| Compound | Case | Method | Remark | Electric quadrupole coupling constant C_Q of the O-17 nucleus [MHz] | Quadrupolar asymmetry parameter ηQ |
|---|---|---|---|---|---|
| amorphous InGaZnO4 of low density (4.75 g/cm³) | O atom (bonded to 2 In and 1 Ga; 3.90 Å from the defect) at an O vacancy (charge +2; the missing O was bonded to 2 In and 1 Zn; nearest metals In at 2.2 Å, Zn at 2.3 Å, In at 2.4 Å, Ga at 3.2 Å and In at 3.5 Å) | DFT (r2SCAN) | such values missed their lab check; a learned potential made the glass; includes a lasting rearrangement of the glass | 5.12 | 0.70 |